1. HfWTi$_{2}$O$_{8}$ [Cmmm, orthorhombic]: r²SCAN lattice parameter a 6.615 angstrom, unit-cell parameter b 6.697 angstrom, cell length c 6.051 angstrom
2. TiNbMo [P3m1, trigonal]: HSE03+SOC calculated VBM–CBM gap 0.00 eV
3. Cd6SSeTe4 [P3m1], Se_Te[0] center (site 1 of 4), 36-atom supercell, elemental reference states: r²SCAN defect formation energy -0.41 eV
4. WSi$_{2}$C$_{3}$ [P3m1, trigonal], V$_{C}$ (q = 0) (next to 3 Si and 1 W), 24-atom cell, from the pure elements: HSE06 (remark: doubtful: it includes the strain energy of another functional's geometry) defect formation energy 2.10 eV
5. CsAgTeCl$_{6}$ [P312, trigonal]: LDA (remark: doubtful: it includes the strain energy of another functional's geometry) ΔE$_{f}$ -1.03 eV/atom
6. Pd5BiSe2 [I4/mmm], sheet, 3 layers: r2SCAN+D3(BJ) E$_{vac}$ − E$_{F}$ 4.82 eV
7. InB4Sb5 [Cm], neutral Sb vacancy (next to 2 B), 30-atom cell: HSE06 DOS near E$_{F}$ (about ±0.4 eV) 0.119 states/eV per atom
8. ZrMoWO$_{8}$ [P3m1, trigonal]: PET-OMat-S+D3(BJ) (machine-learned potential) (remark: doubtful: the cell and its end members may not have kept one structure) mixing enthalpy with respect to P$\bar{3}$m1 ZrMo$_{2}$O$_{8}$ and P$\bar{3}$m1 ZrW$_{2}$O$_{8}$ 0.760 meV per atom